Computed values

## amorphous SiO2 with 4.1 OH per nm², band of the O-H stretch of hydrogen-bonded OH bonded to Si (the lower in wavenumber of 2 such; one mode per cell) at the reacting site before the step (O)2Hf(NEtMe)2* + H2O → (O)2Hf(NEtMe)(OH)* + HNEtMe (earlier: Hf(NEtMe)4 binds at O-H and loses NEtMe as HNEtMe, then the grafted group loses NEtMe as HNEtMe to another O-H), 1.5 nm² cell
r2SCAN+rVV10 results
remark: such values missed their lab check in r2SCAN+rVV10; one small patch, and a learned potential made the glass; rough for a hydrogen-bonded group
Morse-estimated fundamental ν_01: 3242 cm^-1

## bare Ir(111), ordered monolayer of the phosphonic acid C11H23O3P (R-PO(OH)2 → RPO3H* + ½ H2, R = undec-10-enyl)
r2SCAN+rVV10 on rev-vdW-DF2 geometries results
remark: not checked against measurements; a thicker slab probably binds a little more strongly; a small difference, which magnifies errors
reaction energy ΔE_r per molecule inserted into the monolayer (from 3.93 to 4.49 molecules/nm², negative if downhill): -2.6 eV
reaction energy ΔE_r per molecule inserted into the monolayer (from 4.49 to 5.24 molecules/nm², negative if downhill): -1.8 eV

## Si vacancy with added 2 H near the interface of HfO2 on Si(001), 3.1 Å into the Si from interface 1, the upper (001) face of Si against HfO2
HSE results
remark: one site in one model
M_tot (spin) for charge state -2: 0.00 Bohr magnetons

## AlN, N-B pair (N_i–B_Al), charge +1, spin 1, about Cs symmetry, nucleus: Al with 4 N at 1.84 to 1.89 Å, 2.66 Å from the atom with the most spin, mean of 2 alike
HSE results
remark: the ground state is unsure; the isotropic part lacks core polarization
a_iso(²⁷Al): 24.9 MHz
²⁷Al anisotropic hyperfine constant b (A∥ = a + 2b): 4.35 MHz

## aqueous conversion of [HgBr(H2O)4]⁺ (distorted square pyramidal, singlet) to [HgBr(H2O)2]⁺ (T-shaped, singlet), balanced by liquid water
r2SCAN-D4/SMD//B3LYP-D4 with no outer waters results
remark: not checked against measurements
standard ΔG at 25 °C: 9.6 kJ mol⁻¹

## gaseous TiH(vinyl)3, name: hydridotrivinyltitanium
binary-encounter-Bethe (BEB) theory on Hartree-Fock orbitals with an ωB97M-V threshold results
remark: not checked against measurements
total electron impact ionisation cross-section at 70 eV: 18.8 Å²
total electron impact ionisation cross-section at 100 eV: 18.2 Å²
total electron impact ionisation cross-section at 200 eV: 14.3 Å²
total electron impact ionisation cross-section at 500 eV: 8.37 Å²
total electron impact ionisation cross-section at 1000 eV: 5.07 Å²

## anatase TiO2 [I41/amd], Co incorporated on the Ti sublattice (Co_Ti), charge 0, spin 1/2, about C2v symmetry, nucleus: O with 1 Co at 1.88 Å and 2 Ti at 1.94 to 2.00 Å, 1.88 Å from the atom with the most spin, mean of 2 alike
HSE results
remark: a lower, rearranged state exists
¹⁷O Fermi contact term: -6.81 MHz
¹⁷O anisotropic hfi parameter (A∥ − a)/2: -6.50 MHz
electric quadrupole interaction constant eQV_zz/h of O-17: -5.99 MHz
quadrupolar asymmetry parameter η_Q: 0.38
∫(ρ↑ − ρ↓) dV over the atom's Voronoi cell: 0.009 electrons
l = 0 projected spin population in the atom's PAW sphere: 0.001 electrons

## non-crystalline In-Zn oxide of metal composition In:Zn = 1:1, O atom (bonded to 2 In and 2 Zn; 3.49 Å from the defect) at an O vacancy holding two H (charge +2; as one H on metal and a hydroxyl; the missing O was bonded to 2 In and 2 Zn; nearest metals Zn at 1.9 Å, In at 2.1 Å, Zn at 2.6 Å, In at 3.0 Å and In at 3.6 Å)
LAK on r2SCAN geometries results
remark: such values missed their lab check; a learned potential made the glass
¹⁷O quadrupolar coupling constant C_Q: 2.84 MHz

## Ru2Si [Pnma], free-standing (100) slab, 0.7 nm thick,, 16 atomic layers, both faces Ru-terminated and cut 0.18 Å above the next Si layer, 300 K, current along [010]
RPBE on rescaled r2SCAN geometries results
remark: not checked against measurements; functionals differ widely on its moments
ballistic conductance normalised to width: 7.05 G₀/nm
specific ballistic conductance G_b/A: 0.770 ×10¹⁵ S/m²
ratio of ballistic conductance per cross-sectional area to that of the bulk: 1.04
conductivity ratio σ/σ_bulk assuming equal, constant relaxation times: 0.773

## subsurface F_i at the Si-terminated C49-TiSi2(021) surface, axes a < c < b, 1.2 F atoms/nm², most stable site 2.37 to 4.73 Å deep
rev-vdW-DF2 results
remark: the real surface would probably be partly covered by its own adatoms; metastable, as a structure with a displaced host atom lies lower
F vibrational frequency (lowest of three modes, frozen lattice): 220 cm^-1
middle of the three vibrational frequencies of F (host atoms fixed): 307 cm^-1
highest of the three vibrational frequencies of F (host atoms fixed): 537 cm^-1

## SiH2I2 adsorbed on Si-terminated PtSi(011) (axes b < a < c) precovered with 3.8 CH3 per nm², 1.58 nm² cell
r2SCAN+rVV10//rev-vdW-DF2 results
remark: the same calculation in rev-vdW-DF2 missed its lab check on clean surfaces; it binds differently on the clean surface
change in adsorption energy relative to the clean surface (positive = weaker binding): 0.03 eV

## CH3CH(CH3)NH2 adsorbed on the Al/Cu-terminated (101) surface of θ-CuAl2
detailed balance with unit sticking on r2SCAN+rVV10//rev-vdW-DF2 results
remark: the same calculation in rev-vdW-DF2 missed its lab check on binding energies
common logarithm of the desorption rate coefficient k_des in s⁻¹ at 200 °C: 3.3
common logarithm of the desorption rate coefficient k_des in s⁻¹ at 300 °C: 5.7
common logarithm of the desorption rate coefficient k_des in s⁻¹ at 400 °C: 7.3